First-principles data

BeCo₂O₃ (Imm2, #44), -1% isotropic strain within the (001) plane by PBE => lattice constant a 2.908 Å, lattice constant b 9.001 Å, lattice constant c 4.423 Å, density 5.018 g/cm³, mean distance to the nearest neighbour 1.742 Å, shortest distance from O to its first shell of neighbours 1.639 Å
Hf₂WVO₈ (Cmmm, #65) by HSE06 => magnetic moment 0.2 μB/atom
CoNbS₄ (P6̄m2, #187) by r2SCAN+rVV10 => density of states within about 0.2 eV of the Fermi level 0.727 states/eV per atom
TiTaWN3 (Pm) by MACE-MPA-0 (machine-learned potential) (remark: without LO-TO splitting) => highest zone-center phonon 503 cm-1
Mn6PbGeC2 (P4/mmm) by PBE => calculated band gap 0.0 eV
GeSiN₂O (Cm, #8), -2.4% isotropic strain within the (001) plane by PBE0 => calculated smallest direct gap 6.778 eV
Pd₂Si (P6₃/mmc, #194) by PET-OMat-S (machine-learned potential) => formation energy -0.5 eV/atom [experiment: Pd2Si (P-62m): formation enthalpy -240 kJ/mol (298 K)]
NbWTi₂O₈ (Pm, #6), +1.2% isotropic strain within the (100) plane by PBEsol => longest distance from O to its first shell of neighbours 2.075 Å, strain normal to the (100) plane -1.540 %